RPBE at r2SCAN's lattice gives the vacancy-Al pair (VZn–AlZn) in zinc-blende ZnS (charge -1, Cs symmetry) (remark: the defect has a further local mode, which wasn't calculated) a mean bond length d_Al–S from the defect Al to its 4 nearest S atoms (64-atom host supercell, 1×1×1 k-mesh) of 2.274 Å.